At the r2SCAN+rVV10 level, a-(In₂O₃)₀.₃₈₉(SnO₂)₀.₅₂₈(GeO₂)₀.₀₈₃ (remark: a learned potential made the glass) shows a mass per unit volume of 6.631 g/cc, a Young's modulus (Y) of 115 GPa, an avg. CN of cations of 5.74, a mean bond distance of 2.109 Å and a formation energy E_f of -1.77 eV atom⁻¹.

According to r2SCAN+rVV10, amorphous Zn61In39 oxide (remark: a learned potential made the glass) has a mass per unit volume of 6.273 g/cc, a Young's modulus (Y) of 101 GPa, an avg. CN of cations of 4.77, a mean bond distance of 2.070 Å and a formation energy E_f of -1.64 eV atom⁻¹.

According to r2SCAN+rVV10, a-(HfO₂)₀.₆₄₇(La₂O₃)₀.₁₅₆(SiO₂)₀.₁₉₇ (remark: a learned potential made the glass) has a mass per unit volume of 7.408 g/cc, a Young's modulus (Y) of 108 GPa, an avg. CN of cations of 6.20, a mean bond distance of 2.181 Å and a formation energy E_f of -3.63 eV atom⁻¹.

According to a learned potential, a-(Al₂O₃)₀.₃₆₈(SiO₂)₀.₄₉₆(Ta₂O₅)₀.₁₃₅ has a density (d) of 3.525 g/cc, an atom density of 71.41 atoms/nm³ and a cation coordination number (average) of 4.357.

At the r2SCAN+rVV10 level, a-Si₀.₇₁Mg₀.₂₄La₀.₀₅O₀.₆₄₅N₀.₇₂₇ (remark: a learned potential made the glass) shows a mass per unit volume of 3.121 g/cc, a Young's modulus (Y) of 153 GPa, an avg. CN of cations of 4.33, a mean bond distance of 1.875 Å and a formation energy E_f of -1.98 eV atom⁻¹.

According to r2SCAN+rVV10, amorphous La30Y28Zr23Sr19 oxide (remark: a learned potential made the glass) has a mass per unit volume of 5.422 g/cc, a Young's modulus (Y) of 86.2 GPa, an avg. CN of cations of 6.21, a mean bond distance of 2.351 Å and a formation energy E_f of -3.62 eV atom⁻¹.

According to r2SCAN+rVV10, amorphous In91Ge9 oxide (remark: a learned potential made the glass) has a mass per unit volume of 6.756 g/cc, a Young's modulus (Y) of 103 GPa, an avg. CN of cations of 5.59, a mean bond distance of 2.141 Å and a formation energy E_f of -1.79 eV atom⁻¹.

At the r2SCAN+rVV10 level, amorphous Al36La36Hf22Ti6 oxide (remark: a learned potential made the glass) shows a mass per unit volume of 5.913 g/cc, a Young's modulus (Y) of 105 GPa, an avg. CN of cations of 5.79, a mean bond distance of 2.183 Å and a formation energy E_f of -3.55 eV atom⁻¹.

At the r2SCAN+rVV10 level, a-(SiO₂)₀.₇₁₇(ZnO)₀.₁₉₆(Al₂O₃)₀.₀₈₇ (remark: a learned potential made the glass) shows a mass per unit volume of 2.806 g/cc, a Young's modulus (Y) of 75.1 GPa, an avg. CN of cations of 4.08, a mean bond distance of 1.720 Å and a formation energy E_f of -2.80 eV atom⁻¹.

According to r2SCAN+rVV10, amorphous Ta50Zr30Hf20 oxide (remark: a learned potential made the glass) has a mass per unit volume of 7.587 g/cc, a Young's modulus (Y) of 122 GPa, an avg. CN of cations of 6.20, a mean bond distance of 2.058 Å and a formation energy E_f of -3.34 eV atom⁻¹.

According to r2SCAN+rVV10, a-(TiO₂)₀.₅₃(BaO)₀.₃₈₉(Nb₂O₅)₀.₀₈₁ (remark: a learned potential made the glass) has a mass per unit volume of 4.648 g/cc, a Young's modulus (Y) of 70.8 GPa, an avg. CN of cations of 6.32, a mean bond distance of 2.328 Å and a formation energy E_f of -3.30 eV atom⁻¹.

At the r2SCAN+rVV10 level, a-(HfO₂)₀.₅(SrO)₀.₂₇(BaO)₀.₁₈(SiO₂)₀.₀₅ (remark: a learned potential made the glass) shows a mass per unit volume of 6.744 g/cc, a Young's modulus (Y) of 82.5 GPa, an avg. CN of cations of 6.16, a mean bond distance of 2.353 Å and a formation energy E_f of -3.51 eV atom⁻¹.

According to r2SCAN+rVV10, a-Ga₈Ge₂₈Te₁₄Se₅₀ (remark: a learned potential made the glass) has a mass per unit volume of 4.626 g/cc, a Young's modulus (Y) of 20.3 GPa, an average CN of 2.80, a mean bond distance of 2.458 Å and a formation energy E_f of -0.220 eV atom⁻¹.

At the r2SCAN+rVV10 level, a-(HfO₂)₀.₅₈₆(Ta₂O₅)₀.₁₇₂(Nb₂O₅)₀.₁₀₂(ZrO₂)₀.₁₄ (remark: a learned potential made the glass) shows a mass per unit volume of 7.551 g/cc, a Young's modulus (Y) of 115 GPa, an avg. CN of cations of 6.13, a mean bond distance of 2.056 Å and a formation energy E_f of -3.37 eV atom⁻¹.

According to a learned potential, amorphous Al51Si49 oxynitride with 33% N has a density (d) of 2.809 g/cc, an atom density of 83.68 atoms/nm³ and a cation coordination number (average) of 4.151.

At the a learned potential level, a-Ga₁₅Ge₂₄Se₅₂.₅S₈.₅ shows a density (d) of 4.347 g/cc, an atom density of 36.33 atoms/nm³ and a mean coordination number (MCN) of 2.907.

At the r2SCAN+rVV10 level, a-(SnO₂)₀.₇₈(Al₂O₃)₀.₂₂ (remark: a learned potential made the glass) shows a mass per unit volume of 5.604 g/cc, a Young's modulus (Y) of 134 GPa, an avg. CN of cations of 5.48, a mean bond distance of 1.989 Å and a formation energy E_f of -2.20 eV atom⁻¹.

At the r2SCAN+rVV10 level, a-(SiO₂)₀.₇₃₄(Na₂O)₀.₁₈₃(ZrO₂)₀.₀₈₃ (remark: a learned potential made the glass) shows a mass per unit volume of 2.590 g/cc, a Young's modulus (Y) of 58.5 GPa, an avg. CN of cations of 4.53, a mean bond distance of 1.966 Å and a formation energy E_f of -2.88 eV atom⁻¹.

According to r2SCAN+rVV10, amorphous Ge41Se59 (remark: a learned potential made the glass) has a mass per unit volume of 4.482 g/cc, a Young's modulus (Y) of 21.2 GPa, an average CN of 2.79, a mean bond distance of 2.423 Å and a formation energy E_f of -0.171 eV atom⁻¹.

At the r2SCAN+rVV10 level, amorphous Si45Sb22Te33 (remark: a learned potential made the glass) shows a mass per unit volume of 4.531 g/cc, a Young's modulus (Y) of 34.0 GPa, an average CN of 3.18, a mean bond distance of 2.572 Å and a formation energy E_f of 0.108 eV atom⁻¹.

At the r2SCAN+rVV10 level, a-(Ga₂O₃)₀.₇₆(Al₂O₃)₀.₂₄ (remark: a learned potential made the glass) shows a mass per unit volume of 4.850 g/cc, a Young's modulus (Y) of 128 GPa, an avg. CN of cations of 4.59, a mean bond distance of 1.874 Å and a formation energy E_f of -2.30 eV atom⁻¹.

At the r2SCAN+rVV10 level, a-(ZrO₂)₀.₃₃(SiO₂)₀.₃₁(TiO₂)₀.₁₉(HfO₂)₀.₁₇ (remark: a learned potential made the glass) shows a mass per unit volume of 4.858 g/cc, a Young's modulus (Y) of 111 GPa, an avg. CN of cations of 5.46, a mean bond distance of 1.971 Å and a formation energy E_f of -3.37 eV atom⁻¹.

According to r2SCAN+rVV10, a-(Al₂O₃)₀.₃₇₉(BaO)₀.₃₄₅(ZrO₂)₀.₂₇₆ (remark: a learned potential made the glass) has a mass per unit volume of 4.183 g/cc, a Young's modulus (Y) of 81.6 GPa, an avg. CN of cations of 5.28, a mean bond distance of 2.204 Å and a formation energy E_f of -3.33 eV atom⁻¹.

According to r2SCAN+rVV10, a-(Al₂O₃)₀.₄₉(La₂O₃)₀.₃₆(Ta₂O₅)₀.₁₅ (remark: a learned potential made the glass) has a mass per unit volume of 5.440 g/cc, a Young's modulus (Y) of 102 GPa, an avg. CN of cations of 5.68, a mean bond distance of 2.160 Å and a formation energy E_f of -3.42 eV atom⁻¹.

At the r2SCAN+rVV10 level, a-(Al₂O₃)₀.₃₃₃(MgO)₀.₅₃₃(SiO₂)₀.₁₃₃ (remark: a learned potential made the glass) shows a mass per unit volume of 2.967 g/cc, a Young's modulus (Y) of 122 GPa, an avg. CN of cations of 4.51, a mean bond distance of 1.877 Å and a formation energy E_f of -3.10 eV atom⁻¹.

At the r2SCAN+rVV10 level, a-Si₀.₇Ca₀.₂₄Al₀.₀₆O₀.₄₁₃N₀.₈₇₈ (remark: a learned potential made the glass) shows a mass per unit volume of 2.880 g/cc, a Young's modulus (Y) of 150 GPa, an avg. CN of cations of 4.47, a mean bond distance of 1.975 Å and a formation energy E_f of -1.80 eV atom⁻¹.

At the r2SCAN+rVV10 level, amorphous In72Ga18Zn10 oxide (remark: a learned potential made the glass) shows a mass per unit volume of 6.501 g/cc, a Young's modulus (Y) of 106 GPa, an avg. CN of cations of 5.24, a mean bond distance of 2.102 Å and a formation energy E_f of -1.80 eV atom⁻¹.

According to r2SCAN+rVV10, a-(TiO₂)₀.₆₂₇(ZnO)₀.₂₉₂(Ta₂O₅)₀.₀₈₁ (remark: a learned potential made the glass) has a mass per unit volume of 5.102 g/cc, a Young's modulus (Y) of 109 GPa, an avg. CN of cations of 5.35, a mean bond distance of 1.960 Å and a formation energy E_f of -2.92 eV atom⁻¹.

At the r2SCAN+rVV10 level, a-(SiO₂)₀.₅₉₄(La₂O₃)₀.₁₄₃(MgO)₀.₂₆₃ (remark: a learned potential made the glass) shows a mass per unit volume of 3.781 g/cc, a Young's modulus (Y) of 84.8 GPa, an avg. CN of cations of 4.98, a mean bond distance of 2.043 Å and a formation energy E_f of -3.21 eV atom⁻¹.

At the r2SCAN+rVV10 level, a-(ZrO₂)₀.₇₄₂(Y₂O₃)₀.₁₉₅(Ta₂O₅)₀.₀₆₃ (remark: a learned potential made the glass) shows a mass per unit volume of 5.768 g/cc, a Young's modulus (Y) of 129 GPa, an avg. CN of cations of 6.52, a mean bond distance of 2.176 Å and a formation energy E_f of -3.68 eV atom⁻¹.

According to r2SCAN+rVV10, a-(CaO)₀.₄₄₄(SiO₂)₀.₄₄₄(Al₂O₃)₀.₁₁₁ (remark: a learned potential made the glass) has a mass per unit volume of 2.795 g/cc, a Young's modulus (Y) of 82.9 GPa, an avg. CN of cations of 4.89, a mean bond distance of 2.034 Å and a formation energy E_f of -3.22 eV atom⁻¹.

According to r2SCAN+rVV10, amorphous La62Nb38 oxide (remark: a learned potential made the glass) has a mass per unit volume of 5.722 g/cc, a Young's modulus (Y) of 77.8 GPa, an avg. CN of cations of 6.62, a mean bond distance of 2.327 Å and a formation energy E_f of -3.46 eV atom⁻¹.